## Ga₁₂IrSc₄ [Im3̄m]
ab initio molecular dynamics (r²SCAN, at a learned potential's melting point) results
V_solid at the calculated melting point T_m (ab initio MD): 18.00 Å^3/atom

## Cs₂Li₂O₄Si [P1̄], (010) facet
DFT-r2SCAN results
E_surf: 0.35 J/m²

## Be₂Si₃Ti₃ [Cmcm], (131) facet
DFT-r2SCAN results
WF: 4.42 eV

## NaHoCl4 [P-1]
DFT-HSE06 results
remark: 4f levels left out
calculated electronic band gap: 5.94 eV